rhombohedral GaSc3O6 (R-3), Pb-for-Sc substitution (site 1 of 2), 1 of 12 replaced; PET-OMat-S (machine-learned potential); ΔE_sub 7.57 eV
cubic MoCoSi (F-43m), vanadium-for-Mo substitution, 1 of 8 replaced; PET-OMat-S (machine-learned potential); ΔE_sub -1.21 eV
rhombohedral ScAl3O6 (R3), F-for-O substitution (site 1 of 2), 1 of 24 replaced; r2SCAN+rVV10 (remark: doubtful: it includes the strain energy of another functional's geometry); ΔE_sub 2.93 eV
tetragonal HZO (P-4m2), Bi-for-Zr substitution, 1 of 4 replaced; PBE; ΔE_sub 8.10 eV
trigonal Ga3AlAs3Sb (P3m1), Si-for-Ga substitution (site 3 of 3), 1 of 12 replaced; PW91 (remark: doubtful: it includes the strain energy of another functional's geometry); ΔE_sub 1.24 eV
Mo2STe3 (P3m1), As substituting for Te (site 2 of 3), 1 in 12; SCAN (remark: doubtful: it includes the strain energy of another functional's geometry); ΔE_sub 0.71 eV
tetragonal ThTc2Si2 (I4/mmm), La-for-Th substitution, biaxially strained by +1.6% in the ordered crystal's own (001) plane, 1 out of 5; BLYP (remark: doubtful: it includes the strain energy of another functional's geometry); ΔE_sub 0.29 eV
tetragonal B2SbAs (P-4m2), Sn-for-Sb substitution, 1 of 8 replaced; PET-OMAD-S (machine-learned potential); ΔE_sub 0.58 eV
YSc2N3 (C2/m), Ti substituting for Sc (site 1 of 3), 1 in 8; revPBE (remark: doubtful: it includes the strain energy of another functional's geometry); ΔE_sub 0.48 eV
SnGeSe4 (P2/m), As substituting for Se (next to 2 Ge and 1 Sn), 1 in 16; LDA; ΔE_sub 0.98 eV
HfTaC2 (P4/mmm), O substituting for C (next to 2 Hf and 4 Ta), 1 in 16; LDA (remark: doubtful: it includes the strain energy of another functional's geometry); ΔE_sub -3.63 eV
cinnabar mercury telluride, I-for-Te substitution, 1-in-12 doping, with +2.25% equibiaxial strain parallel to (0001); r2SCAN (remark: doubtful); ΔE_sub 0.17 eV
orthorhombic silicon carbide (Pmm2), Ga-for-C substitution (next to 4 C), 1-in-16 doping, with +2.4% equibiaxial strain parallel to (010); PBE+D3 (remark: doubtful: it includes the strain energy of another functional's geometry); ΔE_sub -2.55 eV
rhombohedral SiGe (R-3m), As-for-Ge substitution (next to 4 Ge), 1 of 16 replaced; PBE; ΔE_sub 0.44 eV
rhombohedral SnGeSeTe (R3m), I-for-Te substitution, 1 of 7 replaced; SevenNet-l3i5 (machine-learned potential); ΔE_sub -0.03 eV
cubic InAl3As4 (P-43m), Pb-for-Al substitution, 1 of 12 replaced; PBEsol+D3(BJ) (remark: doubtful: it includes the strain energy of another functional's geometry); ΔE_sub 2.01 eV